The V_Zn–H_i complex in wurtzite ZnO (charge +1, spin 1, about Cs symmetry, nucleus: Zn with 4 O at 1.94 to 2.02 Å, 2.02 Å from the atom with the most spin, mean of 2 alike) was studied in hybrid DFT (HSE06) (remark: the isotropic part lacks core polarization), where its smallest-magnitude principal value of the ⁶⁷Zn hyperfine tensor equals -7.29 MHz, its ⁶⁷Zn principal hyperfine coupling constant (intermediate in magnitude) equals -10.8 MHz and its ⁶⁷Zn principal hyperfine coupling constant (largest in magnitude) equals -10.9 MHz.